First-principles data

compound	space group	case	functional	remark	result
Sr2AlNbO6	I4/m	-	Hartree-Fock	doubtful	mean atomic volume 11.8 Å3/atom
Ru3Zn	I4/mmm, #139	-	DFT (LDA)	-	mean atomic volume 13.1 Å3/atom
NaSeTeY	I212121, #24	ε_biax = +1.6% in the (001) plane	DFT-PBEsol	-	calculated band gap 1.77 eV
F2INa	P63/mmc, #194	-	DFT-PBEsol	-	directionally averaged hole effective mass (harmonic mean) 0.793 m0
AlF6NaSr	P312, #149	-	MS-PBEl	-	effective mass of electrons 0.57 m0
CNZr4	I-4m2, #119	-	AM05	-	DOS within ~0.2 eV of E_F 0.558 states/eV per atom
AgIr2Sc3	P4/mmm, #123	-	DFT-r2SCAN	without LO-TO splitting	highest Γ-point phonon frequency 322 1/cm
Hg5S2SeTe2	I-4m2, #119	-	DFT-PBEsol	-	mean atomic volume 29.5 Å3/atom
Cd4S3SeTe2Zn2	C2, #5	-	DFT-r2SCAN	without LO-TO splitting	highest Γ-point phonon frequency 286 1/cm
Y3SnC	Pm-3m	-	DFT-HSE06	-	mean atomic volume 23.2 Å3/atom
AsNiTe	Pmn21, #31	-	DFT-PBEsol	-	formation energy -0.24 eV atom⁻¹
CuInSn2	P4/mmm, #123	lattice parameters set to Ag2CuIn values	HSE03	doubtful	Fermi-surface average of v_F 10.72 10⁵ m/s
PdTiZr	P4/nmm, #129	ε_biax = +0.8% in the (001) plane	PBEsol+SOC	-	calculated band gap 0.00 eV
hexagonal BN	-	ε_[1-100] = -1.5%, uniaxial	rVV10	-	strain energy per atom 5.356 meV atom⁻¹; σ_uniaxial (tensile > 0) -12.67 GPa
GeSi	P-6m2, #187	-	DFT (LDA)	-	total energy per atom referenced to the zinc-blende (B3) structure 9.49 meV atom⁻¹
KLaO6Ti2	C2/m, #12	ε_[010] = +1%, uniaxial	DFT-r2SCAN	-	ε(0) 18.4
AlAsIn3Sb3	Cm, #8	-	DFT-r2SCAN	without LO-TO splitting	highest Γ-point phonon frequency 320 1/cm
LiNbO6Sc2	R3, #146	+4.5% biaxial strain parallel to (0001), zero out-of-plane strain	PBEsol0+SOC	-	lowest zone-centre optic mode frequency (negative when imaginary) 137.8 1/cm
Li2TeBr6	P-31m	-	r²SCAN+D3(BJ)	-	directionally averaged hole effective mass (harmonic mean) 1.758 m0; largest normal-mode wavenumber at the simulation cell's Brillouin-zone center 273.9 1/cm
Sr2ZnCdO2S2	Cm	-	BEEF-vdW	-	formation energy -1.83 eV atom⁻¹
Pt2RhZn	Cmmm, #65	-4.5% biaxial strain parallel to (001), zero out-of-plane strain	DFT-PBEsol	-	lowest zone-centre optic mode frequency (negative when imaginary) 79.14 1/cm
AuNiTi4	P4/mmm, #123	-	PET-OMat-S (machine-learned potential)	-	formation energy -0.34 eV atom⁻¹
Ca2Zr2PbGeO10	P1	-	DFT-r2SCAN	-	Pb–neighbour distance averaged over the 4 closest atoms 2.088 Å
D022 Al3Ta	-	ε_biax = -1% in the (001) plane	DFT-r2SCAN	-	lowest zone-centre optic mode frequency (negative when imaginary) 166.3 1/cm
Bi2In2Se5	P-3m1, #164	ε_biax = -4.5% in the (0001) plane	BEEF-vdW	-	mean atomic volume 28.5 Å3/atom
Ag2Au2SbSn	I4mm, #107	-	DFT (LDA)	doubtful: it includes the strain energy of another functional's geometry	formation energy -0.05 eV atom⁻¹
NbRuTa2	P4/mmm, #123	ε_biax = -0.75% in the (100) plane	PET-OMAD-S (machine-learned potential)	-	strain energy per atom 1.660 meV atom⁻¹; ⟨σ_∥⟩ (tension positive) -2.271 GPa
In2Pt3Zr2	R-3m, #166	-	SevenNet-l3i5 (machine-learned potential)	-	modulus of rigidity (Hill average) 21.46 GPa; aggregate Young's modulus Y (VRH) 60.77 GPa; elastic tensor component C11 182.4 GPa; elastic tensor component C12 120.5 GPa; elastic tensor component C13 86.72 GPa; elastic tensor component C33 148.1 GPa
Co4Ge4LuY	Cmmm, #65	-	PET-OMat-S (machine-learned potential)	-	mean atomic volume 15.7 Å3/atom
Ge4SiSn	Imm2, #44	-	DFT-HSE06	-	unit-cell edge length a 4.090 Å; b-axis length 4.100 Å; lattice constant c 17.38 Å; mass density 4.983 g cm⁻³; average nearest-neighbor distance 2.482 Å; minimum first-shell distance around Sn 2.568 Å
Al4InN2P3	R3m, #160	ε_biax = +3% in the (10-10) plane	DFT-r2SCAN	without LO-TO splitting	highest Γ-point phonon frequency 684 1/cm
Ba2CaEuMg2	I4/mmm, #139	-	DFT-r2SCAN	not the ground state	lowest zone-centre optic mode frequency (negative when imaginary) 38.95 1/cm